First-principles data

According to SCAN+rVV10, Bi2Sn2RbCs (Cm) (remark: doubtful: it includes the strain energy of another functional's geometry) has an energy of mixing from CsSnBi and RbSnBi in the P63mc structure of 2.001 meV/atom.